First-principles data

Sc11Ti8Sb8Te3 (space group I4/mmm) by DFT-PBEsol => modulus of elasticity in shear 38 GPa, elastic modulus 101 GPa
LiMgBN2 (space group I-4m2, tetragonal), start: r²SCAN by G0W0 from r²SCAN => minimum over k of Ec(k) − Ev(k) in r2SCAN-based G0W0 5.82 eV, minimum direct gap minus fundamental gap from G0W0 on top of r2SCAN 0.89 eV